First-principles data

[DFT (r2SCAN)] Y2PdAu8 (Immm, orthorhombic): bare Drude plasma energy = 4.40 eV, lowest bare plasma energy over all polarisations = 4.26 eV, lowest plasmon energy = 10.91 eV, −ε′/ε″ (633 nm) = 0.01, solar absorptance of an opaque sample = 41 %, daylight transmission at 10 nm thickness = 27 %
[DFT (r2SCAN)] Sc2PdPtGa4 (Amm2, orthorhombic): volume-specific absorption cross-section σ_abs/V of a small sphere in H₂O (400–700 nm) = 16 μm²/μm³, volume-specific absorption cross-section σ_abs/V of a small sphere in H₂O (700–1350 nm) = 5.5 μm²/μm³
[DFT (r2SCAN)] Sr2PtAg (P2_1/m, monoclinic): stiffness coefficient c11 = 65.9 GPa, stiffness coefficient c12 = 35.1 GPa, stiffness coefficient c13 = 25.6 GPa, stiffness coefficient c22 = 71.0 GPa, stiffness coefficient c23 = 35.4 GPa, stiffness coefficient c33 = 61.3 GPa
[r2SCAN+rVV10] C17H18BrO2P (P-1, triclinic): electron effective mass for density of states calculations = 4.8 m₀, effective density of states in the conduction band at 300 K = 2.6e+20 cm⁻³, splitting between the lowest and second-lowest conduction bands = 0.02 eV, effective mass of holes = 14 m₀, density of states effective mass of holes = 8.5 m₀, VB effective density of states at 300 K = 6.2e+20 cm⁻³